Computed values

DFT-r2SCAN predicts that rhombohedral Al2O3 (10-14) in R-3c (corundum-type structure, 17.8 Å slab, relaxed in the 1×1 cell, a cut that shares one atomic plane's atoms between the two sides, with O outermost on both sides, for the Al atom 1.20 Å below the outermost atom) has an atomic displacement along the outward surface normal from the bulk-truncated position of -0.16 Å, an in-plane displacement from the bulk position of 0.11 Å, a Bader charge of 2.48 e and a shortest Al-O interatomic distance of 1.752 Å.
DFT-r2SCAN predicts that cubic BaZrO3 (100) in Pm-3m (cubic perovskite structure, 16.8 Å slab, relaxed in the 1×1 cell, cut between atomic planes 2.10 Å apart, with Zr and O outermost on one side and Ba and O on the other, on the side cut with Zr and O outermost, for the Zr atom 0.03 Å below the outermost atom) (remark: may depend on the slab's thickness) has an atomic displacement along the outward surface normal from the bulk-truncated position of -0.12 Å, an in-plane displacement from the bulk position of 0.00 Å, a Bader charge of 2.60 e and a shortest Zr-O interatomic distance of 1.979 Å.